Calculated properties

When tetragonal Mg4Cu3Ga in P4/mmm, No. 123 (in the Mg4Au3Ga lattice) is calculated with PBEsol (remark: doubtful), the density of states within about 0.2 eV of the Fermi energy is 0.354 states/eV per atom.
We ran HSE06 on cubic ScAgCuIn in F-43m, No. 216 (-1% equibiaxial strain in (001)) and found that its density of states within about 0.2 eV of the Fermi energy is 0.299 states/eV per atom, its avg. Fermi velocity vF is 7.271 10⁵ m/s, its energy difference ΔE with respect to the unstrained lattice is 0.878 meV/atom and its mean in-plane stress σ∥ (positive = tensile) is -0.748 GPa.
We ran AM05 on cubic Laves phase ScNi2 and found that its density of states within about 0.2 eV of the Fermi energy is 0.724 states/eV per atom.
When ScPdSn in F-43m is calculated with rev-vdW-DF2, the density of states within about 0.2 eV of the Fermi energy is 0.964 states/eV per atom, the avg. Fermi velocity vF is 3.277 10⁵ m/s, the isotropic shear modulus μ (Hill approximation) is 32.21 GPa, the Young's modulus E in the Hill approximation is 87.20 GPa, the stiffness matrix element C11 is 146.6 GPa and the stiffness matrix element C12 is 75.56 GPa.
When trigonal Hf2ZrCN2 in P3m1, No. 156 (under uniaxial strain of +3% in the [11-20] direction, other dimensions fixed) is calculated with PBEsol, the density of states within about 0.2 eV of the Fermi energy is 0.273 states/eV per atom, the energy difference ΔE with respect to the unstrained lattice is 15.60 meV/atom and the applied uniaxial stress (σ > 0 for tension) is 13.60 GPa.
We ran PBEsol+SOC on orthorhombic Mo2RhAl in Pmmm, No. 47 and found that its density of states within about 0.2 eV of the Fermi energy is 0.584 states/eV per atom and its avg. Fermi velocity vF is 4.244 10⁵ m/s.
We ran HSE06 on monoclinic MoAs2 in C2/m, No. 12 (uniaxial [001] strain of +3%) and found that its density of states within about 0.2 eV of the Fermi energy is 0.125 states/eV per atom, its energy difference ΔE with respect to the unstrained lattice is 11.47 meV/atom and its applied uniaxial stress (σ > 0 for tension) is 7.623 GPa.
When tetragonal TaPd2Ni in P4/mmm, No. 123 (under biaxial strain of -3.6% in the (001) plane, other dimensions fixed) is calculated with r²SCAN, the density of states within about 0.2 eV of the Fermi energy is 1.155 states/eV per atom, the avg. Fermi velocity vF is 2.196 10⁵ m/s, the spin polarization P close to the Fermi level is 44.64 %, the max. atomic spin moment ms is 0.302 μ_B, the energy difference ΔE with respect to the unstrained lattice is 65.48 meV/atom and the mean in-plane stress σ∥ (positive = tensile) is -22.40 GPa.
We ran vdW-DF-C09 on rhombohedral BaIr2Ru in R3m, No. 160 (in the BaIr2Ni lattice) and found that its density of states within about 0.2 eV of the Fermi energy is 1.214 states/eV per atom and its avg. Fermi velocity vF is 2.511 10⁵ m/s.
When cubic MgScRh4 in F-43m, No. 216 (in the MgLaRh4 lattice) is calculated with r²SCAN, the density of states within about 0.2 eV of the Fermi energy is 0.797 states/eV per atom, the Drude plasma energy ħω_p averaged over directions is 4.424 eV and the direction-averaged ρλ is 11.73 10⁻¹⁶ Ω m².
When Hf6TeSe3 in Amm2 (+1.5% biaxial strain in the (001) plane, other dimensions held) is calculated with r²SCAN+rVV10, the density of states within about 0.2 eV of the Fermi energy is 0.336 states/eV per atom, the energy difference ΔE with respect to the unstrained lattice is 8.319 meV/atom and the mean in-plane stress σ∥ (positive = tensile) is 3.870 GPa.
We ran HSE06 on AlZrSiN in P63mc (on the lattice of AlTiSiN) (remark: doubtful: the average over energy may be far from the value at the Fermi level itself, and can even change the other way) and found that its density of states within about 0.2 eV of the Fermi energy is 0.418 states/eV per atom.
We ran HISS on tetragonal Sc2AuIn in P4/mmm, No. 123 (0.5 GPa) and found that its density of states within about 0.2 eV of the Fermi energy is 0.356 states/eV per atom.
We ran HSE06 on tetragonal YV2Sn2 in I4/mmm, No. 139 and found that its density of states within about 0.2 eV of the Fermi energy is 0.320 states/eV per atom.
We ran r²SCAN+SOC on orthorhombic HfTa2W3 in Cmm2, No. 35 (in the TiTa2W3 lattice) and found that its density of states within about 0.2 eV of the Fermi energy is 0.840 states/eV per atom.
We ran r²SCAN on rhombohedral BaRhAl2 in R-3m, No. 166 and found that its density of states within about 0.2 eV of the Fermi energy is 0.669 states/eV per atom, its avg. Fermi velocity vF is 5.146 10⁵ m/s, its Drude plasma energy ħω_p averaged over directions is 4.879 eV, its direction-averaged ρλ is 13.35 10⁻¹⁶ Ω m², its ρλ figure of merit for basal-plane transport is 9.709 10⁻¹⁶ Ω m² and its out-of-plane (c-axis) ρλ product is 53.51 10⁻¹⁶ Ω m².
We ran optB86b-vdW+SOC on orthorhombic Mn2SnSe4 in Cmmm, No. 65 and found that its density of states within about 0.2 eV of the Fermi energy is 0.173 states/eV per atom, its max. atomic spin moment ms is 4.116 μ_B and its maximum absolute local orbital moment is 0.020 μ_B.
When hexagonal IrPdGe in P-62m, No. 189 is calculated with HSE06, the density of states within about 0.2 eV of the Fermi energy is 0.451 states/eV per atom.
We ran rVV10 on monoclinic ordered Zr0.5Ti0.5Te2 in C2/m, No. 12 (uniaxial [100] strain of +1.2%) and found that its density of states within about 0.2 eV of the Fermi energy is 0.412 states/eV per atom, its energy difference ΔE with respect to the unstrained lattice is 0.481 meV/atom and its applied uniaxial stress (σ > 0 for tension) is 0.405 GPa.
When trigonal In2GaAs2Sb in P3m1, No. 156 (uniaxial [0001] strain of -0.8%) is calculated with HSE12, the density of states within about 0.2 eV of the Fermi energy is 0.028 states/eV per atom.
We ran PBEsol on tetragonal Mg5PdSn in P4/mmm, No. 123 and found that its density of states within about 0.2 eV of the Fermi energy is 0.278 states/eV per atom, its isotropic shear modulus μ (Hill approximation) is 32.26 GPa, its Young's modulus E in the Hill approximation is 80.69 GPa, its stiffness matrix element C11 is 104.2 GPa, its stiffness matrix element C12 is 16.79 GPa and its stiffness matrix element C13 is 40.75 GPa.
When rhombohedral PdInAu2Sn2 in R3m, No. 160 is calculated with PBEsol, the density of states within about 0.2 eV of the Fermi energy is 0.391 states/eV per atom, the Drude plasma energy ħω_p averaged over directions is 6.216 eV, the unscreened plasma energy in the basal plane is 6.392 eV, the intraband plasma energy for polarisation parallel to the c axis is 5.849 eV, the direction-averaged ρλ is 11.98 10⁻¹⁶ Ω m² and the ρλ figure of merit for basal-plane transport is 11.28 10⁻¹⁶ Ω m².
When Fe6ZnGe in P4/mmm is calculated with PBEsol+SOC, the density of states within about 0.2 eV of the Fermi energy is 0.528 states/eV per atom, the max. atomic spin moment ms is 2.444 μ_B and the maximum absolute local orbital moment is 0.061 μ_B.
We ran LDA on tetragonal MnPb2 in I4/mcm, No. 140 and found that its density of states within about 0.2 eV of the Fermi energy is 0.758 states/eV per atom and its max. atomic spin moment ms is 3.545 μ_B.